DFT results

At the DFT-LDA level, a (0001) surface slab of Ni (thickness: approx. 12 Å) shows a density of states within about 0.2 eV of the Fermi level of 2.004 states/eV per atom, a spin polarisation near the Fermi level of -82.48 % and a largest spin moment on one atom of 0.692 μB.